Calculated properties

crystal & space group & system & functional & remark & result \\
\hline
Ag$_5$Al$_4$ & Immm & under biaxial strain of +2.4% in the (010) plane & DFT-r2SCAN & - & distance from aluminum to the furthest atom in its first coordination sphere 3.007 angstrom; perpendicular strain ε$_⊥$ along the (010) normal -2.916 % \\
AlBN$_2$ & Pmm2 & at p = 8 GPa & r2SCAN+rVV10 & - & distance from aluminum to the furthest atom in its first coordination sphere 1.802 angstrom; change in cell volume -12.55 % \\
AlBNP & C2/m & at p = 5 GPa & r2SCAN+rVV10 & - & distance from aluminum to the furthest atom in its first coordination sphere 2.068 angstrom; change in cell volume -4.243 % \\
Li$_4$In$_2$Al$_2$Se$_3$S$_5$ & P1 & under biaxial strain of -0.5% in the (100) plane & DFT-PBEsol & - & distance from aluminum to the furthest atom in its first coordination sphere 2.394 angstrom; perpendicular strain ε$_⊥$ along the (100) normal 0.322 % \\
AlNbO$_4$ (aluminum orthoniobate) & P2$_1$2$_1$2 & - & DFT-PBEsol & - & distance from aluminum to the furthest atom in its first coordination sphere 1.991 angstrom \\
Ru4NiAl5 & C2/m & -3% uniaxial strain along [010] & DFT-r2SCAN & - & distance from aluminum to the furthest atom in its first coordination sphere 3.041 angstrom; average strain perpendicular to the loading direction 0.827 % \\
NiPtCuAl3 & Pmm2 & at 2.5 GPa & DFT-r2SCAN & - & distance from aluminum to the furthest atom in its first coordination sphere 2.954 angstrom; change in cell volume -1.918 % \\
Fe$_{14}$AlSn & Cmmm & under biaxial strain of +1% in the (010) plane & DFT-PBEsol & - & distance from aluminum to the furthest atom in its first coordination sphere 2.937 angstrom; perpendicular strain ε$_⊥$ along the (010) normal -0.664 % \\
Ca$_2$AlCrF$_{10}$ & P$\bar{1}$ & at p = 3 GPa & DFT-HSE06 & - & distance from aluminum to the furthest atom in its first coordination sphere 1.853 angstrom; change in cell volume -4.660 % \\
InAl$_7$N$_2$P$_6$ & Pmm2 & - & DFT-r2SCAN & - & distance from aluminum to the furthest atom in its first coordination sphere 2.398 angstrom \\
ordered Al$_{0.75}$Ga$_{0.25}$O & C2 & under biaxial strain of -2% in the (001) plane & DFT-HSE06 & - & distance from aluminum to the furthest atom in its first coordination sphere 1.973 angstrom; perpendicular strain ε$_⊥$ along the (001) normal 0.163 % \\
ZnAl$_2$SnN$_4$ & Pm & under biaxial strain of -1% in the (001) plane & DFT-r2SCAN & - & distance from aluminum to the furthest atom in its first coordination sphere 2.023 angstrom; perpendicular strain ε$_⊥$ along the (001) normal 0.739 % \\
Fe$_3$Al$_2$ & Fdd2 & under biaxial strain of -2.4% in the (010) plane & DFT-PBEsol & - & distance from aluminum to the furthest atom in its first coordination sphere 2.981 angstrom; perpendicular strain ε$_⊥$ along the (010) normal 1.750 % \\
ordered SrIn$_{0.75}$Al$_{0.25}$ & Pmm2 & - & DFT-r2SCAN & - & distance from aluminum to the furthest atom in its first coordination sphere 2.962 angstrom \\
Mg2AlSi2 & Immm & - & DFT-r2SCAN & - & distance from aluminum to the furthest atom in its first coordination sphere 2.551 angstrom \\
CuHg$_2$AlTe$_4$ & Pmn2$_1$ & uniaxial strain ∥ [100]: -2% & DFT-r2SCAN & - & distance from aluminum to the furthest atom in its first coordination sphere 2.638 angstrom; average strain perpendicular to the loading direction 0.592 % \\
Fe$_5$Al$_6$ & Immm & - & DFT-PBEsol & - & distance from aluminum to the furthest atom in its first coordination sphere 3.167 angstrom \\
Y4PtAl3 & Pmm2 & - & DFT-r2SCAN & - & distance from aluminum to the furthest atom in its first coordination sphere 3.139 angstrom \\
Al$_3$GaP$_4$S$_{12}$Se$_4$ & P1 & under biaxial strain of +1% in the (001) plane & DFT-r2SCAN & - & distance from aluminum to the furthest atom in its first coordination sphere 2.399 angstrom; perpendicular strain ε$_⊥$ along the (001) normal -0.780 % \\
Al$_2$W$_2$O$_7$ & C2/m & at p = 5 GPa & DFT-r2SCAN & - & distance from aluminum to the furthest atom in its first coordination sphere 1.833 angstrom; change in cell volume -3.091 % \\
Ba$_3$Sr$_3$Ir$_3$Al$_2$Ga & Cm & uniaxial strain ∥ [010]: +1.6% & DFT-r2SCAN & - & distance from aluminum to the furthest atom in its first coordination sphere 2.504 angstrom; average strain perpendicular to the loading direction -0.533 % \\
Pt2Al & Pmma & +1.5% biaxial strain in the (001) plane & DFT-r2SCAN & - & distance from aluminum to the furthest atom in its first coordination sphere 3.020 angstrom; perpendicular strain ε$_⊥$ along the (001) normal -1.177 % \\
TiNbMoAl2 & P-1 & - & DFT-r2SCAN & - & distance from aluminum to the furthest atom in its first coordination sphere 3.157 angstrom \\
Cr$_3$Al$_2$B$_2$ & Cmmm & under biaxial strain of +1% in the (001) plane & DFT-r2SCAN & not the ground state & distance from aluminum to the furthest atom in its first coordination sphere 2.275 angstrom; perpendicular strain ε$_⊥$ along the (001) normal -0.538 % \\
MoCr$_5$AlGa & Pmm2 & - & DFT-r2SCAN & - & distance from aluminum to the furthest atom in its first coordination sphere 2.643 angstrom \\
InAlPSb & P2$_1$/m & under biaxial strain of +2% in the (001) plane & DFT-r2SCAN & - & distance from aluminum to the furthest atom in its first coordination sphere 2.575 angstrom; perpendicular strain ε$_⊥$ along the (001) normal -1.851 % \\
In$_2$Al$_3$PAs$_4$ & Imm2 & under biaxial strain of +1% in the (001) plane & DFT-PBEsol & - & distance from aluminum to the furthest atom in its first coordination sphere 2.487 angstrom; perpendicular strain ε$_⊥$ along the (001) normal -1.098 % \\
Mo2Co3Al & Cmmm & - & DFT-r2SCAN & - & distance from aluminum to the furthest atom in its first coordination sphere 2.701 angstrom \\
TiNbAl6 & Cmme & at 4 GPa & DFT-r2SCAN & - & distance from aluminum to the furthest atom in its first coordination sphere 2.854 angstrom; change in cell volume -2.944 % \\
GaAl4AsSb4 & Imm2 & at 2 GPa & DFT-r2SCAN & - & distance from aluminum to the furthest atom in its first coordination sphere 2.651 angstrom; change in cell volume -3.166 % \\